First-principles data

Within HSE06, the (111) facet of orthorhombic Cu2HgSiTe2Se2 (space group #42) (terminated by half a layer of Hg over Se, from the bulk band edges) is found to have an ionization potential of 5.31 eV.